Crystal; Method; Remark; ΔE relative to the 2H diamond structure [meV per atom]
R8 Ge; r2SCAN; doubtful: it includes the strain energy of another functional's geometry; 154.6